First-principles data

PBEsol at r2SCAN's lattice gives the Ga-C pair (Ga_{Si}–C_{Si}) in quartz (silicon(IV) oxide) (#154) (charge -1, C1 symmetry, local vibrational mode: the 2nd highest of 5, in a phonon gap) (remark: its lab check passed, but had no case like this) a harmonic frequency of 957 1/cm.
HSE06 at r2SCAN's lattice gives Hf on Si's site next to Mg on Si's site in beta-Si3N4 (P63/m) (charge 0, C1 symmetry, local vibrational mode: the highest of 4, mostly of atoms other than the defect's Mg) a harmonic frequency of 1212 1/cm.
r²SCAN predicts that the C-Au pair (C_{Si}–Au_{Si}) in elemental silicon-I (charge +1, Cs but nearly C3v symmetry, local vibrational mode: the 2nd highest of 2) has a harmonic frequency of 622 1/cm, a harmonic vibrational frequency (64-site supercell, single k-point) of 602 1/cm and a harmonic frequency with ¹³C substituted for ¹²C at the defect C atom of 603 1/cm.